{"formula": "hydroxylated monoclinic HfO2(-111) surface carrying 2.3 terminal and 2.3 bridging OH per nm², modified by F substitution of OH at 3.1 per nm²", "case": "recoil ejection of HfF from the surface, HfF pushed outward along the surface normal as a whole, 5 Hf-O and 1 Hf-F bonds to the substrate, Hf 1.85 Å under the highest atom, 1.31 nm² surface cell, 0 K", "xc": "r2SCAN+rVV10 on r2SCAN geometries", "remark": "not checked against measurements", "unrelaxed removal energy of neutral HfF (all atoms fixed) [eV]": 20.93}
{"formula": "Si(100)-(2×1), with one H on each dimer atom, then modified (H replaced by I: 0.8 per nm²)", "case": "recoil ejection of I from the surface, kick along the outward normal to the I atom, which has 1 I-Si bond to the surface and is outermost, 1.18 nm² cell at 0 K", "xc": "r2SCAN+rVV10 on r2SCAN geometries", "remark": "the same calculation in r2SCAN missed its lab check on differences between elements' cohesive energies", "energy to remove a neutral I atom to infinity without relaxation [eV]": 3.22}